{"compound": "zircon (ZrSiO4)", "system": "Si-site P neighboring a vacant Si site (P_Si–Va_Si), charge 0, Cs symmetry, local vibrational mode: the 2nd highest of 2", "method": "r²SCAN", "remark": "its lab check passed, but had no case like this; may lie within the host's longitudinal optical band", "harmonic wavenumber [cm-1]": 1120}
{"compound": "adsorbate-free Ru(0001)", "system": "band of the symmetric C-H stretch of CH3 bonded to Al and Ru (one mode per cell) at the reacting site after the step AlMe3 → AlMe2* + Me*, 1.0 nm² cell", "method": "rev-vdW-DF2", "remark": "such values missed their lab check in r2SCAN+rVV10; the product may have lower forms", "harmonic wavenumber [cm-1]": 2827}
{"compound": "amorphous Si3N4 with 4.3 F and 4.3 NH per nm²", "system": "band of the N-H stretch of NH bonded to two Si (2 modes per cell), 1.2 nm² cell", "method": "PBEsol", "remark": "such values missed their lab check in r2SCAN+rVV10; one small patch, and a learned potential made the glass", "harmonic wavenumber (intensity-weighted mean) [cm-1]": 3496}
{"compound": "2H-WS2", "space_group": "P63/mmc", "system": "C on S's site next to C on S's site, 2H polytype, at the measured lattice, charge 0, D3h symmetry, local vibrational mode: the 3rd highest of 5, shared by the defect's C and C, 2-fold degenerate", "method": "RPBE", "harmonic wavenumber [cm-1]": 663}
{"compound": "hydroxylated hexagonal La2O3(0001) at a coverage of 10.0 OH per nm²", "system": "band of the O-H stretch of weakly hydrogen-bonded OH bonded to three La (the lower in wavenumber of 2 such; one mode per cell) at the reacting site after the step O-H* + HfCl4 → O-HfCl3* + HCl, 1.2 nm² cell", "method": "rev-vdW-DF2", "remark": "such values missed their lab check in r2SCAN+rVV10; one of several forms of this termination; the product may have lower forms", "harmonic wavenumber [cm-1]": 3537}
{"compound": "(2×1) reconstruction of clean Si(001)", "system": "band of the Ge-Si stretch of SiH bonded to two Cl and Ge (one mode per cell) at the reacting site after the step SiH2Cl2(g) → SiHCl2* + H* (at neighbouring atoms of two dimers in one row (bare Ge and bare Ge)), 2.4 nm² cell", "method": "rev-vdW-DF2", "remark": "the product may have lower forms", "harmonic wavenumber [cm-1]": 339}
{"compound": "HfO2(-111) (monoclinic, hydroxylated, terminal OH 2.3/nm², bridging OH 2.3/nm²)", "system": "band of the wag of H bonded to Hf and Si (mixed with the bend of OH bonded to two Hf; the lower in wavenumber of 2 such; one mode per cell) at the reacting site after the step O-H* + SiH3(NSi2H6) → O-SiH3* + disilazane, 1.3 nm² cell", "method": "r2SCAN+rVV10", "remark": "such values missed their lab check in r2SCAN+rVV10; the product may have lower forms", "harmonic wavenumber [cm-1]": 862, "harmonic wavenumber with D in place of H [cm-1]": 629}
{"compound": "wurtzite GaN", "system": "Ga-site Li neighboring Ga-site Sc (Li_Ga–Sc_Ga), charge -2, Cs symmetry, local vibrational mode: the highest of 9, mostly of atoms other than the defect's Li", "method": "PBEsol at r2SCAN's lattice", "remark": "may lie within the host's longitudinal optical band", "harmonic wavenumber [cm-1]": 739}
{"compound": "3C-SiC", "space_group": "#216", "system": "interstitial N (N_i), 3C polytype, charge -1, C1 symmetry, local vibrational mode: the 2nd highest of 2, mostly of atoms other than the defect's N", "method": "HSE06 at r2SCAN's lattice", "remark": "may lie within the host's longitudinal optical band", "harmonic wavenumber [cm-1]": 995}
{"compound": "clean Si0.25Ge0.75(001)(2×1)", "system": "band of the Si-P stretch of PH2 bonded to Si (mixed with the motion of the slab's own bonds; one mode per cell) at the reacting site after the step PH3(g) → PH2* + H* (at the two atoms of one dimer (bare Si and bare Si)), 2.5 nm² cell", "method": "PBEsol", "remark": "the product may have lower forms", "harmonic wavenumber [cm-1]": 450}
{"compound": "2H-WSe2", "system": "Se-site P neighboring W-site Re (P_Se–Re_W), 2H polytype, at the measured lattice, charge 0, Cs symmetry, local vibrational mode: the 3rd highest of 3", "method": "r²SCAN", "harmonic wavenumber [cm-1]": 336}
{"compound": "bare GaAs(110) surface", "system": "band of the symmetric Mo-O stretch of O bonded to Ga and Mo (one mode per cell) at the reacting site after the step MoO2Cl2 → MoO2Cl* + Cl*, 1.4 nm² cell", "method": "r2SCAN+rVV10", "remark": "the product may have lower forms", "harmonic wavenumber [cm-1]": 880}
{"compound": "bare W(110)", "system": "band of the C-H stretch of CH3 bonded to N (the lower in wavenumber of 2 such; 2 modes per cell) at the reacting site after the step SiMe3(NMe2) → SiMe3* + NMe2*, 1.1 nm² cell", "method": "PBEsol", "remark": "such values missed their lab check in r2SCAN+rVV10; the product may have lower forms", "harmonic wavenumber (intensity-weighted mean) [cm-1]": 2745}
{"compound": "wurtzite AlN", "space_group": "P63mc", "system": "interstitial N next to interstitial N, charge +2, Cs symmetry, local vibrational mode: the 4th highest of 4, mostly of atoms other than the defect's N and N, in a phonon gap", "method": "r²SCAN", "remark": "its lab check passed, but had no case like this", "harmonic wavenumber [cm-1]": 595}
{"compound": "hydroxylated α-cristobalite SiO2(101) (single silanols, 4.9 OH/nm²)", "system": "band of the bend of OH bonded to Hf and Si (mixed with the Si-O stretch of OH bonded to Si; bend of OH bonded to Si; the higher in wavenumber of 2 such; 2 modes per cell) at the reacting site before the step Hf-O-H* + SiH(NMe2)3 → Hf-O-SiH(NMe2)2* + HNMe2 (earlier: HfCl4 binds at O-H and loses Cl as HCl, then H2O replaces the grafted group's Cl with OH, releasing HCl (three times)), 1.6 nm² cell", "method": "PBEsol", "remark": "such values missed their lab check in r2SCAN+rVV10", "harmonic wavenumber (intensity-weighted mean) [cm-1]": 972}
{"compound": "cubic CaF2", "system": "vacant F site neighboring interstitial H (Va_F–H_i), charge 0, Td symmetry, local vibrational mode: the only one, 3-fold degenerate", "method": "PBEsol at r2SCAN's lattice", "remark": "the H fills the vacancy", "harmonic wavenumber [cm-1]": 915}
{"compound": "amorphous InGaZnO4 with 6.9 OH per nm²", "system": "band of the bend of OH bonded to Ga and In (the lower in wavenumber of 2 such; one mode per cell) at the reacting site after the step O-ZrCl3* + H2O → O-ZrCl2(OH)* + HCl (earlier: ZrCl4 binds at O-H and loses Cl as HCl), 1.2 nm² cell", "method": "PBEsol", "remark": "such values missed their lab check in r2SCAN+rVV10; one small patch, and a learned potential made the glass; other bonds also changed, which the equation doesn't show; the product may have lower forms", "harmonic wavenumber [cm-1]": 860}
{"compound": "adsorbate-free Ir(111)", "system": "band of the antisymmetric Mo-F stretch of F bonded to Mo (the higher in wavenumber of 2 such; one mode per cell) at the reacting site after the step MoF6 → MoF5* + F*, 1.0 nm² cell", "method": "rev-vdW-DF2", "remark": "such values missed their lab check in r2SCAN+rVV10; the product may have lower forms", "harmonic wavenumber [cm-1]": 687}
{"compound": "HfZrO4", "space_group": "#7", "system": "Hf-site Mg neighboring O-site N (Mg_Hf–N_O), polar orthorhombic phase, Hf and Zr in alternate (001) planes, charge +3, at a 3-fold site of O, C1 symmetry, local vibrational mode: the highest of 3", "method": "r²SCAN", "remark": "its lab check passed, but had no case like this", "harmonic wavenumber [cm-1]": 1302, "harmonic wavenumber (¹⁵N in place of ¹⁴N at the defect's N) [cm-1]": 1278}
{"compound": "sphalerite ZnTe", "system": "Te-site P neighboring interstitial H (P_Te–H_i), charge 0, C3v symmetry, local vibrational mode: the 2nd highest of 7 found about its light atoms, a bend or wag of H across its bond to P, 2-fold degenerate", "method": "PBEsol at r2SCAN's lattice", "remark": "the defect has a further local mode, which wasn't calculated", "harmonic wavenumber (64-site cell, one k-point) [cm-1]": 513}
{"compound": "hydroxylated (0001) surface of wurtzite ZnO with 5.6 bridging OH groups per nm²", "system": "band of the Mo-O stretch of OH bonded to Mo and Zn (mixed with the skeletal bend at Zn bonded to four O; one mode per cell) at the reacting site after the step O-H* + MoO2Cl2 → O-MoO2Cl* + HCl, 1.1 nm² cell", "method": "PBEsol", "remark": "such values missed their lab check in r2SCAN+rVV10; the slab has an unscreened polarization field; the product may have lower forms", "harmonic wavenumber [cm-1]": 471}
{"compound": "adsorbate-free Al(111)", "system": "band of the symmetric Si-C stretch of CH3 bonded to Si (one mode per cell) at the reacting site after the step SiMe3(NMe2) → SiMe3* + NMe2*, 1.1 nm² cell", "method": "rev-vdW-DF2", "remark": "such values missed their lab check in r2SCAN+rVV10; the product may have lower forms", "harmonic wavenumber [cm-1]": 592}
{"compound": "hydroxylated α-Al2O3(0001), with 15.3 bridging OH per nm²", "system": "band of the symmetric C-H stretch of CH2 bonded to two C (one mode per cell) at the reacting site after the step Ru(chd)(CO)3 → Ru(chd)(CO)2* + CO (chd = 1,3-cyclohexadiene), 1.4 nm² cell", "method": "r2SCAN+rVV10", "remark": "such values missed their lab check in r2SCAN+rVV10; the product may have lower forms", "harmonic wavenumber [cm-1]": 2999, "anharmonic wavenumber (Morse estimate) [cm-1]": 2864, "harmonic wavenumber with D in place of H [cm-1]": 2186}
{"compound": "bare Mo(110)", "system": "band of the Mo-C stretch of C bonded to three Mo and O (one mode per cell) at the reacting site after the step CoCp(CO)2 → Co(C5H5)(CO)* + CO*, 1.1 nm² cell", "method": "r2SCAN+rVV10", "remark": "such values missed their lab check in r2SCAN+rVV10; the product may have lower forms", "harmonic wavenumber [cm-1]": 402, "harmonic wavenumber with D in place of H [cm-1]": 402}